According to HSE06+D3(BJ), CuC2N2Te2 [P-1] has a lowest zone-centre optic mode frequency (negative when imaginary) of -51.83 1/cm.

At the rVV10 level, As$_4$S$_3$O [P1] (-3% biaxial strain in the (001) plane) shows a lowest zone-centre optic mode frequency (negative when imaginary) of 42.58 1/cm.